Computed values

- monoclinic CaTi2S4 (P2/m, monoclinic): r²SCAN+rVV10 (remark: the magnetic order is undecided) total magnetic moment per atom 0.25 μ_B/atom
- tetragonal CaPdAu2 (P4/mmm, tetragonal): DFT-r2SCAN total magnetic moment per atom 0.00 μ_B/atom
- rhombohedral AcGaO3 (R3m, rhombohedral): r²SCAN+rVV10 total magnetic moment per atom 0.00 μ_B/atom
- monoclinic Hg2Ge2O5 (C2/m, monoclinic): DFT-HSE06 total magnetic moment per atom 0.00 μ_B/atom
- monoclinic Hf2Se3S3 (Pm, monoclinic): r²SCAN+D4 total magnetic moment per atom 0.00 μ_B/atom
- orthorhombic BaIn2Te4 (Cccm, orthorhombic): r²SCAN+rVV10 total magnetic moment per atom 0.00 μ_B/atom
- tetragonal LaCd2Al2 (I4/mmm, tetragonal): DFT-PBEsol total magnetic moment per atom 0.00 μ_B/atom
- rhombohedral Co3CrO4(OH)4 (R3m, rhombohedral): r²SCAN+rVV10 total magnetic moment per atom 0.00 μ_B/atom
- tetragonal CsK2PdF5 (P4/mbm, tetragonal): DFT-HSE06 total magnetic moment per atom 0.00 μ_B/atom
- tetragonal AlS4 (I4_1/amd, tetragonal): r²SCAN+rVV10 total magnetic moment per atom 0.00 μ_B/atom
- hexagonal CsI3Br (P-6m2, hexagonal): r²SCAN+rVV10 total magnetic moment per atom 0.00 μ_B/atom
- trigonal BaF2 (P-3m1, trigonal): r²SCAN+rVV10 total magnetic moment per atom 0.00 μ_B/atom
- YCdSn2 (P4/mmm): DFT-PBE total magnetic moment per atom 0.00 μ_B/atom
- monoclinic K2(BF4)F (P2_1/c, monoclinic): r²SCAN+rVV10 total magnetic moment per atom 0.00 μ_B/atom
- HgVAsO6 (P3): r²SCAN+rVV10 total magnetic moment per atom 0.00 μ_B/atom
- cubic LiGa3 (Pm-3m, cubic): DFT-r2SCAN total magnetic moment per atom 0.00 μ_B/atom